First-principles data

formula & space group & case & measured & functional & remark & E$_{vac}$ − E$_{CBM}$ [eV] \\
\hline
Sc2CF2 & P-3m1 & sheet, 1 layer & - & r2SCAN+D3(BJ) & - & 3.70 \\
(100)-oriented monoclinic Be2 Hg1 S6 Zn3 surface & C2 & film thickness 5.6 Å & - & sX-LDA & - & 3.86 \\
triclinic Hg1 O3 V1 & P$\bar{1}$ & freestanding sheet, 2 layers thick & - & r2SCAN+D3(BJ) & - & 5.51 \\
(100)-oriented orthorhombic Al4 As4 Ga1 P1 surface & Imm2 & film thickness 8.0 Å & - & r2SCAN+D3(BJ) & - & 4.09 \\
(100)-oriented tetragonal Bi1 Mg1 Rb1 surface & P4/nmm & film thickness 7.4 Å & - & HISS & - & 2.83 \\
(010)-oriented monoclinic As2 Ga2 In1 Sb1 surface & Cm & film thickness 4.2 Å & - & r2SCAN+D4 & - & 3.61 \\
TiSiO4 & P21/c & (010) surface, 8.8 Å film & - & DFT-LDA & - & 5.90 \\
(100)-oriented tetragonal Al1 In1 Sb2 surface & P$\bar{4}$m2 & film thickness 6.7 Å & - & DFT (r2SCAN) & - & 4.61 \\
(100)-oriented tetragonal Br1 Cl6 Cs2 Cu1 surface & I4/mmm & film thickness 7.5 Å & - & hybrid DFT (HSE06) & - & 5.75 \\
rhombohedral Bi2 Po3 & R$\bar{3}$m & freestanding sheet, 1-layer & - & HSE06+D3(BJ) & - & 4.34 \\
MnSbSe2Br & Pnma & (001) surface, 12.7 Å film & - & DFT (r2SCAN) & not the ground state & 4.27 \\
orthorhombic MgCN$_{2}$ (magnesium carbodiimide) & Pnma & (010) slab, film thickness 4.9 Å & - & DFT (r2SCAN) & - & 1.60 \\
Cs1 H1 Se1 & - & thin film exposing the (100) face, film thickness ~10 Å, plane indexed on the ordered lattice & - & PBEsol+D3(BJ) & - & 0.97 \\
(100)-oriented tetragonal Ca1 Mn1 P2 Rh1 surface & I$\bar{4}$m2 & film thickness 3.9 Å & - & DFT (r2SCAN) & - & 3.31 \\
(0001)-oriented hexagonal Li2 Si1 Zn1 surface & P6$_{3}$/mmc & film thickness 4.1 Å & - & HISS & doubtful: this k-mesh is coarse for a metal & 1.73 \\
Mg2Cd3S5 & I-4m2 & (100) surface, 8.2 Å film & - & DFT (PBEsol) & - & 4.03 \\
orthorhombic SnO (stannous oxide) & P2$_{1}$2$_{1}$2$_{1}$ & (010) slab, film thickness 10.9 Å & SnO (P4/nmm): electron affinity 3.8 eV (printed film about 4 nm thick, UPS) & DFT (r2SCAN) & - & 3.65 \\
(11$\bar{2}$0)-oriented trigonal Ba1 Mn1 P2 Se8 surface & P$\bar{3}$ & film thickness 9.1 Å & - & r2SCAN+rVV10 & - & 5.32 \\
(100)-oriented tetragonal H4 K2 Mg1 surface & I4/mmm & film thickness 10.0 Å & - & DFT (PBEsol) & - & 0.89 \\
Zr2N2Se & P63/mmc & (10-11) surface, 9.2 Å film & - & DFT (r2SCAN) & - & 4.46 \\
AlPS4 & C2/m & sheet, 1 layer & - & r2SCAN+D4 & - & 3.79 \\
(100)-oriented orthorhombic Cd2 Hg2 Mg1 Te5 surface & Imm2 & film thickness 9.2 Å & - & HSE12s & - & 3.86 \\
(100)-oriented orthorhombic Br2 Cl1 Tl3 surface & Immm & film thickness 11.5 Å & - & DFT-LDA & - & 3.70 \\
monoclinic Hf1 S1 Se1 & P2$_{1}$/m & freestanding sheet, 1-layer & - & HSE06+D3(BJ) & - & 4.84 \\
(110)-oriented cubic Au1 Bi1 Sr1 surface & F$\bar{4}$3m & film thickness 12.5 Å & - & DFT (PBEsol) & - & 3.49 \\
(001)-oriented orthorhombic Cs1 Ga1 Hg2 Te4 surface & I222 & film thickness 4.7 Å & - & rMS-RPBEl & - & 2.88 \\
(10$\bar{1}$0)-oriented hexagonal H6 Hf1 K2 surface & P$\bar{6}$2m & film thickness 5.4 Å & - & revTPSS & - & 0.62 \\
(11$\bar{2}$0)-oriented rhombohedral Hg1 In1 P1 Se1 surface & R3m & film thickness 12.6 Å & - & hybrid DFT (HSE06) & - & 4.41 \\
(11$\bar{2}$0)-oriented trigonal Mg1 O3 Zn2 surface & P$\bar{3}$m1 & film thickness 6.0 Å & - & HISS & - & 3.30 \\
GeSiN2O & Cc & (010) surface, 5.6 Å film & - & MS1 & - & 3.92 \\
(010)-oriented monoclinic Al2 In1 P3 surface & Cc & film thickness 17.8 Å & - & r2SCAN+D4 & - & 4.15 \\
(11$\bar{2}$0)-oriented trigonal Cs1 I1 O6 Pd1 surface & P312 & film thickness 10.3 Å & - & r2SCAN+D3(BJ)-ATM & - & 5.60 \\